{"compound": "the N-terminated rock-salt TiN(111) / bcc W(110) junction", "system": "listed from the bottom up, matched at 9:10 surface cells, strained by up to 0.9%, close-packed rows parallel", "method": "PBEsol", "remark": "the same calculation in r2SCAN missed its lab check; an idealized interface", "work of adhesion (between the lower TiN and the upper W) [J/m²]": 5.46}
{"compound": "Ta-terminated rock-salt TaN(111) / L12 Al3Sc(111) junction", "system": "listed bottom to top, common cell with 13:4 surface unit cells, peak strain 1.6%, successive crystals' close-packed directions rotated 14°", "method": "PBEsol", "remark": "the same calculation in r2SCAN missed its lab check; an idealized interface", "work of adhesion (between the lower TaN and the upper Al3Sc) [J/m²]": 3.69}
{"compound": "junction of two (111)-oriented face-centered cubic copper crystals separated by 2 atomic planes of (110)-oriented body-centered cubic tungsten", "system": "written from the bottom layer up, lattice-matched with 9:7:9 surface cells, strains up to 1.7%, close-packed rows misoriented by 7° at the lower interface and 7° at the upper, upper lead in the same crystal orientation as the lower", "method": "PBEsol", "remark": "the same calculation in r2SCAN missed its lab check; an idealized interface", "work of adhesion (between the W and the upper Cu) [J/m²]": 3.97}
{"compound": "fcc Cu(111) / Ca-terminated CrB-type CaSi(010) junction", "system": "stack given from the bottom up, 6/2 in-plane cell matching, maximum strain 1.9%, parallel close-packed rows", "method": "PBEsol", "remark": "the same calculation in r2SCAN missed its lab check; an idealized interface; a lower structure may exist", "work of adhesion (between the lower Cu and the upper CaSi) [J/m²]": 1.48}
{"compound": "hcp Ru(0001) / Os2Al3-type Os2Al3(110) junction", "system": "listed bottom to top, common cell with 15:3 surface unit cells, peak strain 1.3%, successive crystals' close-packed directions rotated 26°", "method": "RPBE", "remark": "the same calculation in r2SCAN missed its lab check; an idealized interface", "work of adhesion (between the lower Ru and the upper Os2Al3) [J/m²]": 3.63}
{"compound": "coincidence interface of Ir(111) with N-terminated TiN(111)", "system": "16:13 supercell match, relative rotation 13.9°, with the strain (0.8% and 0.8%) applied to TiN", "method": "RPBE", "remark": "the same calculation in r2SCAN missed its lab check; an idealized interface", "work of adhesion [J/m²]": 1.18, "work of separation (each face keeping its interfacial atoms) [J/m²]": 1.77}
{"compound": "bcc Mo(110)–bcc W(110)–bcc Mo(110) double-interface system with 7 W planes", "system": "from bottom to top, strain no more than 0.4%, close-packed rows aligned", "method": "PBEsol", "remark": "the same calculation in r2SCAN missed its lab check; an idealized interface", "work of adhesion (between the W and the upper Mo) [J/m²]": 6.70}
{"compound": "hcp Ru(0001) / C11b MoSi2(110) junction", "system": "stack given from the bottom up, 3/1 in-plane cell matching, maximum strain 1.9%, parallel close-packed rows", "method": "RPBE", "remark": "the same calculation in r2SCAN missed its lab check; an idealized interface", "work of adhesion (between the lower Ru and the upper MoSi2) [J/m²]": 4.07}
{"compound": "hcp Ru(0001) / 4 atomic planes of CsCl-type NiAl(110) / hcp Ru(0001) junction", "system": "listed bottom to top, 13:7:13 surface-cell match, strain ≤ 1.5%, close-packed rows parallel", "method": "RPBE", "remark": "the same calculation in r2SCAN missed its lab check; an idealized interface", "work of adhesion (between the NiAl and the upper Ru) [J/m²]": 3.42}
{"compound": "hcp Ru(0001) / Al2Mo-terminated R-3c Al5Mo(0001) junction", "system": "stack given from the bottom up, 3/1 in-plane cell matching, maximum strain 2.3%, parallel close-packed rows", "method": "PBEsol", "remark": "the same calculation in r2SCAN missed its lab check; an idealized interface", "work of adhesion (between the lower Ru and the upper Al5Mo) [J/m²]": 4.98}
{"compound": "contact between hcp Ru(0001) (bottom) and fcc Al(111) (top)", "system": "from bottom to top, strain no more than 2.2%, close-packed rows aligned", "method": "RPBE", "remark": "the same calculation in r2SCAN missed its lab check; an idealized interface", "work of adhesion (between the lower Ru and the upper Al) [J/m²]": 4.13}
{"compound": "hcp Ru(0001) / Sc-terminated CrB-type ScSi(010) junction", "system": "stack given from the bottom up, 9/4 in-plane cell matching, maximum strain 2.1%, parallel close-packed rows", "method": "PBEsol", "remark": "the same calculation in r2SCAN missed its lab check; an idealized interface; a lower structure may exist", "work of adhesion (between the lower Ru and the upper ScSi) [J/m²]": 3.31}